First-principles data

At the LAK on r2SCAN geometries level, an O atom (bonded to 1 Ga and 2 Zn; 3.80 Å from the defect) at interstitial H (charge -1; as H on metal; nearest metals Ga at 1.6 Å, In at 2.3 Å, Zn at 2.7 Å, Ga at 3.0 Å and Ga at 3.0 Å) in a-InGaZnO$_4$ at a low density of 4.75 g/cm³ (remark: such values missed their lab check; a learned potential made the glass; usually not the lowest form at this charge; includes a lasting rearrangement of the glass) shows a ¹⁷O quadrupole coupling constant (C_Q) of 4.89 MHz.